1. Zn2GaPN4 [I-4], V on P's site: r2SCAN, against HSE06's band edges defect's acceptor level, above the valence-band top 3.35 eV, defect's deepest level, from the nearer band edge 0.53 eV, peak of the defect's emission 2.76 eV, defect's classical barrier to capture 3.26 eV
2. tetragonal Ag2MgSiTe4 [I-42m], sodium at the magnesium position (Na_Mg): a hydrogen-like model (on r2SCAN+rVV10's band mass) (remark: a hydrogen-like estimate) defect's acceptor level, above the valence-band top 0.07 eV, defect's deepest level, from the nearer band edge 0.07 eV
3. SnNbO4 [Cm], interstitial S: r2SCAN, against HSE06's band edges defect's acceptor level, above the valence-band top 1.31 eV, defect's deepest level, from the nearer band edge 0.59 eV
4. hexagonal MoSe8W3 [P-6m2], bismuth at the selenium position (Bi_Se): r2SCAN+rVV10, against HSE06's band edges defect's acceptor level, above the valence-band top 0.20 eV, defect's deepest level, from the nearer band edge 0.20 eV, peak of the defect's emission 1.16 eV, defect's classical barrier to capture 5.07 eV
5. tetragonal As4BeSi2Zn [I-4], silicon-on-arsenic antisite defect (Si_As): r2SCAN, against HSE06's band edges defect's acceptor level, above the valence-band top 0.16 eV, defect's deepest level, from the nearer band edge 0.16 eV
6. orthorhombic Sc2Se3 [Fddd], calcium at the scandium position (Ca_Sc): a hydrogen-like model (on r2SCAN's band mass) (remark: a hydrogen-like estimate) defect's acceptor level, above the valence-band top 0.01 eV, defect's deepest level, from the nearer band edge 0.01 eV
7. tetragonal GeMgSb2 [I-42d], vanadium at the germanium position: r2SCAN+rVV10, against HSE06's band edges defect's acceptor level, above the valence-band top 0.25 eV, defect's deepest level, from the nearer band edge 0.25 eV
8. alpha-Ge3N4, aluminum at the germanium position (Al_Ge): r2SCAN, against HSE06's band edges defect's acceptor level, above the valence-band top 0.92 eV, defect's deepest level, from the nearer band edge 0.92 eV, peak of the defect's emission 2.20 eV, defect's classical barrier to capture 1.80 eV
9. ZrO2 [Pca21], Y on Zr's site: r2SCAN, against HSE06's band edges defect's acceptor level, above the valence-band top 0.73 eV, defect's deepest level, from the nearer band edge 0.73 eV
10. tetragonal Bi2OSr4 [I4mm], cesium at the strontium position (Cs_Sr): a hydrogen-like model (on r2SCAN+rVV10's band mass) (remark: a hydrogen-like estimate) defect's acceptor level, above the valence-band top 0.01 eV, defect's deepest level, from the nearer band edge 0.01 eV
11. BeSnP2 [I-42d], Cu on Be's site: r2SCAN, against HSE06's band edges defect's acceptor level, above the valence-band top 0.51 eV, defect's deepest level, from the nearer band edge 0.51 eV
12. monoclinic As3SbSi2Zn2 [C2], vanadium at the silicon position: r2SCAN, against HSE06's band edges defect's acceptor level, above the valence-band top 0.40 eV, defect's deepest level, from the nearer band edge 0.40 eV
13. galena (PbS), interstitial phosphorus (P_i): r2SCAN+rVV10, against HSE06's band edges defect's acceptor level, above the valence-band top 0.33 eV, defect's deepest level, from the nearer band edge 0.33 eV
14. monoclinic Al2GaP3 [Cc], zinc at the aluminum position (Zn_Al): a hydrogen-like model (on r2SCAN's band mass) (remark: a hydrogen-like estimate) defect's acceptor level, above the valence-band top 0.08 eV, defect's deepest level, from the nearer band edge 0.08 eV
15. AgCdGaTe3 [C2221], Ag vacancy: a hydrogen-like model (on r2SCAN's band mass) (remark: a hydrogen-like estimate) defect's acceptor level, above the valence-band top 0.04 eV, defect's deepest level, from the nearer band edge 0.04 eV
16. hexagonal Se2W [P63/mmc], interstitial carbon (C_i): r2SCAN+rVV10, against HSE06's band edges (remark: relaxed again to a volume 9% larger than its try's) defect's acceptor level, above the valence-band top 0.74 eV, defect's deepest level, from the nearer band edge 0.74 eV
17. tetragonal As4In2MgSn [I-42m], interstitial nitrogen (N_i): r2SCAN+rVV10, against HSE06's band edges defect's acceptor level, above the valence-band top 0.70 eV, defect's deepest level, from the nearer band edge 0.22 eV
18. monoclinic Ba2O5Y2 [C2/m], strontium at the yttrium position (Sr_Y): r2SCAN, against HSE06's band edges defect's acceptor level, above the valence-band top 1.11 eV, defect's deepest level, from the nearer band edge 1.11 eV
19. Bi2ZrO5 [Pnma], Ni on Bi's site: r2SCAN, against HSE06's band edges defect's acceptor level, above the valence-band top 0.04 eV, defect's deepest level, from the nearer band edge 0.22 eV
20. rhombohedral Al2CO [R-3m], magnesium at the aluminum position (Mg_Al): a hydrogen-like model (on r2SCAN's band mass) (remark: a hydrogen-like estimate) defect's acceptor level, above the valence-band top 0.07 eV, defect's deepest level, from the nearer band edge 0.07 eV
21. monoclinic Al2Cu2SSe3 [C2], interstitial oxygen (O_i): r2SCAN, against HSE06's band edges defect's acceptor level, above the valence-band top 0.78 eV, defect's deepest level, from the nearer band edge 0.84 eV
22. tetragonal AlCuTe4Zn2 [I-42m], mercury at the aluminum position (Hg_Al): r2SCAN, against HSE06's band edges defect's acceptor level, above the valence-band top 0.15 eV, defect's deepest level, from the nearer band edge 0.15 eV
23. HgCd2S3 [Cc], Cu on Cd's site: r2SCAN+rVV10, against HSE06's band edges defect's acceptor level, above the valence-band top 0.94 eV, defect's deepest level, from the nearer band edge 0.58 eV
24. rhombohedral BiLaO3 [R3c], copper at the bismuth position (Cu_Bi): r2SCAN, against HSE06's band edges defect's acceptor level, above the valence-band top 1.06 eV, defect's deepest level, from the nearer band edge 1.72 eV
25. Pb3ZrTi2O9 [Pmm2], In on Ti's site: a hydrogen-like model (on r2SCAN's band mass) (remark: a hydrogen-like estimate) defect's acceptor level, above the valence-band top 0.00 eV, defect's deepest level, from the nearer band edge 0.00 eV
26. rhombohedral BeS2Zn [R3m], phosphorus at the sulfur position (P_S): r2SCAN, against HSE06's band edges defect's acceptor level, above the valence-band top 1.27 eV, defect's deepest level, from the nearer band edge 1.27 eV
27. orthorhombic Al4Ga2O10 [Pnnm], mercury at the aluminum position (Hg_Al): r2SCAN, against HSE06's band edges defect's acceptor level, above the valence-band top 2.74 eV, defect's deepest level, from the nearer band edge 2.74 eV, peak of the defect's emission 1.19 eV, defect's classical barrier to capture 0.20 eV
28. Cd2SnSiAs4 [I-4], Cr on Sn's site: r2SCAN+rVV10, against HSE06's band edges defect's acceptor level, above the valence-band top 0.71 eV, defect's deepest level, from the nearer band edge 0.21 eV
29. cubic Al4AsSb3 [P-43m], iron at the aluminum position (Fe_Al): r2SCAN+rVV10, against HSE06's band edges defect's acceptor level, above the valence-band top 0.71 eV, defect's deepest level, from the nearer band edge 0.70 eV
30. α-GaN, zinc at the gallium position (Zn_Ga): r2SCAN, against HSE06's band edges defect's acceptor level, above the valence-band top 0.57 eV, defect's deepest level, from the nearer band edge 0.57 eV
31. tetragonal CdTe2Zn [I-42d], lithium at the zinc position (Li_Zn): a hydrogen-like model (on r2SCAN+rVV10's band mass) (remark: a hydrogen-like estimate) defect's acceptor level, above the valence-band top 0.05 eV, defect's deepest level, from the nearer band edge 0.05 eV
32. monoclinic CdSe3Zn2 [Cc], phosphorus at the selenium position (P_Se): r2SCAN+rVV10, against HSE06's band edges defect's acceptor level, above the valence-band top 0.56 eV, defect's deepest level, from the nearer band edge 0.56 eV